{"formula": "Zr6GaBi", "sg": "Pm-3, No. 200", "xc": "HSE06 hybrid DFT", "density of states within about 0.4 eV of the Fermi energy [states/eV per atom]": 0.962}
{"formula": "Mg2Cu(010) surface", "sg": "Fddd, No. 70", "case": "8.9 Å thick film", "xc": "optB88-vdW", "density of states within about 0.2 eV of the Fermi energy [states/eV per atom]": 0.390}